DFT results

| crystal | symmetry | theory | cell volume per atom [Å³/atom] |
|---|---|---|---|
| LaSb3S6 | P2_1/m, no. 11 | r2SCAN+rVV10 | 26 |
| Cu2CdGeTeS3 | C2, no. 5 | HSE06 hybrid DFT | 22 |